## 2H-stannic sulfide (P-3m1), -0.8% axial strain in the [11-20] direction
vdW-DF2 results
calculated E_gap: 0.6 eV
observed: unstrained SnS2 (hexagonal, P-3m1): band gap 2.3 eV

## Mn5 Ru1 (Cmmm)
PBEsol results
remark: doubtful
calculated E_gap: 0.0 eV

## cubic antiperovskite Ca3SnO
PBEsol results
calculated E_gap: 0.0 eV

## Al2SnSe (I-42d)
EV93 results
calculated E_gap: 1.2 eV

## MgNa2SnTe4 (I-4), on the lattice of MgAg2SnTe4
HISS+SOC results
calculated E_gap: 2.4 eV

## Al2 Ta1 Zn1 (I4/mmm)
HSE06 results
calculated E_gap: 0.0 eV

## Lu1 O2 Sb1 (C2/m)
optPBE-vdW results
calculated E_gap: 0.0 eV

## NbWTe4 (P2/m)
BEEF-vdW results
calculated E_gap: 0.0 eV

## Cs1 Na1 O4 Os1 (I-4), (100) in-plane biaxial strain of -1.5%, no out-of-plane cell relaxation
GLLB-SC results
calculated E_gap: 2.4 eV

## Cd3 Hg1 S4 (P-43m)
HSE06 results
calculated E_gap: 1.6 eV

## Mg2 N2 Sr1 (P-3m1)
HSE06 results
calculated E_gap: 2.9 eV

## Cd2 Mg1 Se6 Zn3 (Pmm2)
DD-RSH-CAM results
calculated E_gap: 2.6 eV

## C1 In1 Ta3 (Cmcm)
HSE03 results
calculated E_gap: 0.0 eV

## Ag2 Hg1 Se4 Si1 (I-42m), shear strain of +2.25% between the [110] and [001] directions
r2SCAN results
calculated E_gap: 0.3 eV

## NbVAu2 (P4/mmm)
HSE03 results
calculated E_gap: 0.0 eV

## Au1 La1 O2 S1 (P2_1), under biaxial strain of -3.6% in the (001) plane
PBEsol+SOC results
calculated E_gap: 1.1 eV

## Se4 Te4 Ti1 W3 (Pmm2)
rev-vdW-DF2 results
calculated E_gap: 0.0 eV

## Ba3 O4 Sr1 (Pm-3m)
evGW0@r²SCAN results
calculated E_gap: 3.6 eV

## Ca2La4Sn2CN (I4/mmm)
HSE12s results
calculated E_gap: 0.0 eV

## Br6 In1 Se1 Tl1 (I-4)
AM05 results
calculated E_gap: 1.6 eV

## Ge1 Si3 Sn6 (R3m)
HSE12 results
calculated E_gap: 0.0 eV

## Ag3 As2 O8 Sc1 (C2/m), under 8 GPa
M06-2X results
calculated E_gap: 6.2 eV

## Al1 In4 N5 (R3m), -3% axial strain in the [1-100] direction
optB88-vdW results
calculated E_gap: 0.0 eV

## scheelite strontium tungsten oxide
AM05 results
calculated E_gap: 4.4 eV

## Mn1 S2 Sc2 Se2 (P1)
HSE06 results
calculated E_gap: 2.8 eV

## Ag1 I4 K2 Tl1 (P2/m)
rVV10 results
calculated E_gap: 2.1 eV

## Al1 As2 Ga3 P2 (P3m1), +0.8% axial strain in the [1-100] direction
mTASK results
calculated E_gap: 2.0 eV

## Au1 Pt1 Zn2 (P4/mmm)
HSE06 results
calculated E_gap: 0.0 eV

## Be2Si2P3Sb (C2), on the lattice of Be2Si2P3As
HSEsol results
calculated E_gap: 1.1 eV

## Al2 In1 N3 (P-3m1), under 6 GPa
HSE06 results
calculated E_gap: 4.0 eV

## As2 Fe1 O1 (Pmc2_1), -3.6% axial strain in the [100] direction
M08-HX results
calculated E_gap: 4.2 eV

## Ca1 In2 Zn3 (P4/mmm)
HSE06 results
calculated E_gap: 0.0 eV